First-principles data

Task: estimate the r2SCAN meta-GGA result for CoCu2Ni2 [R-3m].
Answer: mean density of states in a window of roughly ±0.2 eV centred on EF 0.796 states/eV per atom, spin polarisation near the Fermi level -64.12 % and maximum local spin moment 1.935 μ_B

Q: What does r2SCAN meta-GGA give for A15 trichromium silicide?
A: The mean density of states in a window of roughly ±0.2 eV centred on EF is 0.652 states/eV per atom.

Q: What does DFT-LDA give for SSeTi [P3m1]?
A: The mean density of states in a window of roughly ±0.2 eV centred on EF is 0.272 states/eV per atom and the average vF is 3.691 10⁵ m/s.

Task: estimate the RPBE result for gold (at 2.5 GPa).
Answer: mean density of states in a window of roughly ±0.2 eV centred on EF 0.285 states/eV per atom and average vF 13.69 10⁵ m/s